Calculated properties

- Y3Si5 (space group Fdd2): r2SCAN meta-GGA superconducting energy gap 0.18 meV, superconducting gap spread 31 %, London magnetic penetration depth 94 nm, superconducting coherence length 280 nm, Sommerfeld constant γ including the electron-phonon factor (1 + λ) 11 mJ/(K² mol of formula units), DOS at EF summed over both spin channels 0.41 per eV per atom